Q: What does r2SCAN give for La2Co2Si2I (I4/mmm)?
A: The net magnetization is 0.00 μ_B/atom.

Q: What does r2SCAN+D4 give for NiTeSe (Pmn21)?
A: The formation enthalpy is -0.24 eV/atom.

Task: estimate the r2SCAN result for Al2Cu11Ba (Ibam, orthorhombic).
Answer: volume per atom 14.4 Å³ per atom

Q: What does r2SCAN give for B2 ruthenium monosilicide?
A: The Wulff-averaged surface energy is 1.71 J/m^2, the degree of flatness of the equilibrium particle shape is 1, the Wulff shape elongation is 1, the sphericity Ψ of the equilibrium particle shape is 0.93 and the 5 nm particle formation energy is -0.479 eV/atom.

Task: estimate the r2SCAN+rVV10 result for TlCu2SiSe4 (I-42m).
Answer: net magnetization 0.00 μ_B/atom

Q: What does HSE06 give for WMg3N4 (P63mc, hexagonal)?
A: The formation enthalpy is -0.90 eV/atom.

Q: What does r2SCAN give for the (10-12) surface of Ce2ZrN3 (P-3m1) (remark: on (10−12), next to Ce, N and Zr)?
A: The dissociative adsorption barrier of gas-phase N2 (r2SCAN) is 1.65 eV, the energy barrier for N2 dissociation from the molecularly adsorbed state (r²SCAN) is 2.24 eV, the r2SCAN saddle-point energy for N2 dissociation is 1.650 eV and the E_ads(dissociated N2, adjacent fragments, r2SCAN) is 1.22 eV.

Task: estimate the G0W0 with the Bethe-Salpeter equation (from r2SCAN) result for Al2Ge5O13 (P-1, triclinic).
Answer: calculated optical band gap (G0W0-BSE) 5.42 eV, G0W0-BSE energy of the first direct exciton 5.42 eV and calculated excitonic binding energy entering the optical bandgap 0.30 eV

Q: What does HSE06 give for Ge2Si (Imma, orthorhombic)?
A: The calculated minimum direct energy gap is 1.53 eV and the calculated electronic band gap E_g with SOC included is 0.90 eV.

Task: estimate the r2SCAN+rVV10 result for Al2MgSb4I8 (P-3m1, trigonal).
Answer: modulus of rigidity 10 GPa and E 26 GPa

Q: What does r2SCAN give for Ta2TiLu2Si4 (P41, tetragonal)?
A: The formation enthalpy is -0.84 eV/atom.

Task: estimate the RPBE result for the (113) face of TiGeSi (Fdd2, orthorhombic).
Answer: RPBE ΔE_ads(*H) -0.07 eV

Q: What does HSE06 give for Ga2Mg5Se8 (P2, monoclinic)?
A: The calculated minimum direct energy gap is 2.66 eV and the calculated electronic band gap E_g with SOC included is 2.56 eV.

Task: estimate the r2SCAN+rVV10 result for Na3LiC4O8 (P-1, triclinic).
Answer: mass density 2.41 g/cc, ΔE vs. competing phases 39 meV/atom and E_coh per atom 5.35 eV/atom

Task: estimate the HSE06 result for AlScSrO4 (Pnma, orthorhombic).
Answer: low-frequency dielectric constant 17.1

Q: What does HSE06 give for Si2O3S (C2/m, monoclinic)?
A: The calculated minimum direct energy gap is 6.11 eV.